[r2SCAN meta-GGA] Sc₂YLuO₆ in Pmc2₁: crystal density = 6.19 g/cm³, decomposition energy (negative if stable) = 30 meV atom⁻¹, crystal binding energy relative to isolated atoms = 7.19 eV per atom
[r2SCAN meta-GGA] Ga₂Mg₂CaN₄ in C2/m: crystal density = 4.18 g/cm³, crystal binding energy relative to isolated atoms = 4.21 eV per atom
[r2SCAN meta-GGA] HfZnF₆ in Fm3̄m: crystal density = 4.59 g/cm³, decomposition energy (negative if stable) = 14 meV atom⁻¹, crystal binding energy relative to isolated atoms = 5.14 eV per atom
[r2SCAN meta-GGA] YLa₂S₄ in I4̄2d: crystal density = 5.14 g/cm³, decomposition energy (negative if stable) = 96 meV atom⁻¹, crystal binding energy relative to isolated atoms = 5.79 eV per atom, electronic density of states at the Fermi level N(EF) = 0.84 per eV per atom
[r2SCAN+rVV10] Cu₂TeBr₆ in R3̄: crystal density = 4.89 g/cm³, decomposition energy (negative if stable) = 39 meV atom⁻¹, crystal binding energy relative to isolated atoms = 2.54 eV per atom
[r2SCAN+U] WLi₄O₅ in I4: crystal density = 5.48 g/cm³, decomposition energy (negative if stable) = 32 meV atom⁻¹
[r2SCAN meta-GGA] Lu2RhIr in Amm2: crystal density = 13.50 g/cm³, decomposition energy (negative if stable) = 180 meV atom⁻¹, crystal binding energy relative to isolated atoms = 6.16 eV per atom, electronic density of states at the Fermi level N(EF) = 0.16 per eV per atom
[r2SCAN+rVV10] GeSb in P3̄m1: crystal density = 6.76 g/cm³, decomposition energy (negative if stable) = 181 meV atom⁻¹, crystal binding energy relative to isolated atoms = 3.25 eV per atom, electronic density of states at the Fermi level N(EF) = 0.43 per eV per atom
[r2SCAN meta-GGA] Ga₄MgLi in P6̄m2: crystal density = 4.84 g/cm³, decomposition energy (negative if stable) = -14 meV atom⁻¹, crystal binding energy relative to isolated atoms = 2.68 eV per atom, electronic density of states at the Fermi level N(EF) = 0.23 per eV per atom
[r2SCAN meta-GGA] PdTlTe in P2₁3: crystal density = 9.58 g/cm³, decomposition energy (negative if stable) = 80 meV atom⁻¹, crystal binding energy relative to isolated atoms = 3.10 eV per atom, electronic density of states at the Fermi level N(EF) = 0.40 per eV per atom
[r2SCAN+rVV10] Tc4Ru in P-3m1: crystal density = 11.69 g/cm³, decomposition energy (negative if stable) = 88 meV atom⁻¹, crystal binding energy relative to isolated atoms = 6.59 eV per atom, electronic density of states at the Fermi level N(EF) = 1.05 per eV per atom
[DFT-LDA] LuTe₃ in Cmcm: crystal density = 8.40 g/cm³, electronic density of states at the Fermi level N(EF) = 0.25 per eV per atom